compound, space group, method, result, expt.
SrCrCoPdP3, Cmc21, r2SCAN, density 5.45 g/cm³; energy above competing phases 171 meV/atom; cohesive energy 4.09 eV/atom; states at Fermi level 0.47 per eV per atom, -
triclinic hafnium tin tungsten selenide HfSnWSe6, "P-1, No. 2", r2SCAN+rVV10, density 7.19 g/cm³; energy above competing phases 79 meV/atom; cohesive energy 4.65 eV/atom, -
rhombohedral Be2AlO2N, "R3m, No. 160", r2SCAN, density 3.38 g/cm³; energy above competing phases 104 meV/atom; cohesive energy 6.03 eV/atom, -
trigonal CoRu2 intermetallic, "P-3m1, No. 164", r2SCAN, density 11.34 g/cm³; energy above competing phases 79 meV/atom; cohesive energy 5.69 eV/atom; states at Fermi level 0.90 per eV per atom, -
monoclinic copper nickel oxide Cu3NiO5, "C2/m, No. 12", r2SCAN+U, density 5.74 g/cm³; energy above competing phases 96 meV/atom; states at Fermi level 0.24 per eV per atom, -
orthorhombic barium rhodium arsenide Ba3RhAs3, "Cmce, No. 64", r2SCAN, density 5.51 g/cm³; energy above competing phases 144 meV/atom; cohesive energy 3.94 eV/atom, -
AlGe5, R-3m, r2SCAN, density 4.75 g/cm³; energy above competing phases 61 meV/atom; cohesive energy 3.77 eV/atom; states at Fermi level 0.11 per eV per atom, -
monoclinic calcium zirconium oxide Ca2ZrO3, "P21/m, No. 11", r2SCAN, density 4.68 g/cm³; energy above competing phases 148 meV/atom; cohesive energy 6.04 eV/atom, -
hexagonal tungsten copper arsenide WCu3As4, "P-6m2, No. 187", r2SCAN+rVV10, density 8.65 g/cm³; energy above competing phases 111 meV/atom; cohesive energy 4.05 eV/atom; states at Fermi level 0.35 per eV per atom, -
tetragonal Ti2MnFeRuCu, "P4/nmm, No. 129", r2SCAN, density 7.57 g/cm³; states at Fermi level 0.381 per eV per atom, -
orthorhombic lithium manganese nitride Li2MnN2, "Ibam, No. 72", r2SCAN, density 3.21 g/cm³, -
rhombohedral cobalt iron oxide CoFeO3, "R-3, No. 148", r2SCAN, density 5.81 g/cm³; energy above competing phases 52 meV/atom; cohesive energy 5.04 eV/atom, -
rhombohedral Hf2Ta4VW6 intermetallic, "R-3m, No. 166", r2SCAN, density 16.14 g/cm³; cohesive energy 7.53 eV/atom; states at Fermi level 0.456 per eV per atom, -
orthorhombic Zr3O3N2, "Cmcm, No. 63", r2SCAN, density 5.06 g/cm³; energy above competing phases 7 meV/atom; cohesive energy 7.30 eV/atom, -
cubic Ti3O3N, "Pm-3m, No. 221", r2SCAN, density 4.91 g/cm³; cohesive energy 6.73 eV/atom; states at Fermi level 0.33 per eV per atom, -
monoclinic zinc scandium chromium oxide ZnSc2CrO6, "C2/c, No. 15", r2SCAN+U, density 4.53 g/cm³; energy above competing phases 110 meV/atom, -
Ge2Bi5, C2/m, r2SCAN+rVV10, density 8.26 g/cm³; energy above competing phases 96 meV/atom; cohesive energy 2.88 eV/atom; states at Fermi level 0.07 per eV per atom, -
monoclinic Rb4PtC2I2, "C2/m, No. 12", r2SCAN+rVV10, density 3.97 g/cm³; energy above competing phases 88 meV/atom; cohesive energy 3.83 eV/atom, -
monoclinic strontium iron vanadium oxide SrFeVO5, "C2/c, No. 15", r2SCAN+U, density 4.36 g/cm³; energy above competing phases 31 meV/atom, -
tetragonal BeP2O6, "I-42d, No. 122", r2SCAN, density 2.53 g/cm³; energy above competing phases -98 meV/atom; cohesive energy 5.55 eV/atom, -
cubic niobium aluminum carbide Nb3Al3C, "Fd-3m, No. 227", r2SCAN, density 6.01 g/cm³; energy above competing phases 36 meV/atom; cohesive energy 5.89 eV/atom; states at Fermi level 0.39 per eV per atom, -
layered hexagonal AlN, "P63/mmc, No. 194", r2SCAN, density 3.50 g/cm³; energy above competing phases 113 meV/atom; cohesive energy 5.71 eV/atom, "AlN (P63mc): cohesive energy 1113 kJ/mol (heats of formation); AlN (point group 6mm, P63mc): density 3.26 g/cm³"
tetragonal barium molybdenum oxide Ba8Mo8O23, "I4/mmm, No. 139", r2SCAN, density 6.97 g/cm³; energy above competing phases 51 meV/atom; cohesive energy 5.81 eV/atom; states at Fermi level 0.24 per eV per atom, -
In2CrO3, P21/c, r2SCAN+U, density 6.06 g/cm³; energy above competing phases 69 meV/atom; states at Fermi level 0.04 per eV per atom, -